Simulation summary

According to GAM, the $\mathrm{Cd_{Mg}}$ defect in Rh$_{2}$MoMg (space group No. 123) (sublattice concentration 1/8) has a substitution energy of 0.54 eV.
At the MEAM (force field) level, the (110) facet of AlFe$_{2}$ (space group No. 139) (thickness t = 10.1 Å) shows a surface energy of 1.85 J/m2.
At the GGA-PBEsol level, a (110) film of TiIrO4 (about 9 Å thick ({100} on the underlying tetragonal axes), with Se for the outermost O) shows a computed band gap of 0.00 eV.
According to MS-PBEl, the (001) facet of AlPtLa (space group No. 62) (thickness t = 15.6 Å) (remark: doubtful: it includes the strain energy of another functional's geometry) has a surface energy of 1.26 J/m2.
According to GGA-PBEsol, the (100) facet of GeSc$_{2}$Te$_{4}$ (space group No. 119) (thickness t = 8.8 Å) has an ionization energy of 4.68 eV.
According to HSE, the (010) facet of CdPbOCl$_{2}$ (space group No. 14) (thickness t = 12.1 Å) has an ionization energy of 7.84 eV.
At the HSE06+D3 level, a sheet of SbSeCl (space group No. 186) (number of layers: 2) shows a computed band gap of 1.14 eV.
According to optB86b-vdW, Sc3Au2AlZn3 (space group Cm) has a density of states within about 0.4 eV of the Fermi level of 0.631 states/eV per atom.
According to BLYP, the (110) facet of Sn$_{2}$Au$_{3}$Sb$_{2}$ (space group No. 12) (thickness t = 12.1 Å) (remark: doubtful: it includes the strain energy of another functional's geometry) has a surface energy of 0.13 J/m2.
According to GW (G0W0@r²SCAN), the (001) facet of KCl$_{3}$ (space group No. 2) (thickness t = 7.6 Å) has a computed band gap of 6.94 eV.
According to HSE, the $\mathrm{Mg_{Al}}$ defect in Al$_{2}$GaInN$_{4}$ (space group No. 121) (sublattice concentration 1/8) has a substitution energy of 3.67 eV.
At the HSE06+D3 level, ordered ZnTe$_{0.75}$Se$_{0.25}$ (space group No. 166) shows a computed band gap of 1.69 eV.